{"compound": "ZnCd3Sb4P4", "space_group": "P1", "method": "SG4", "volume [Å³ per atom]": 24.3}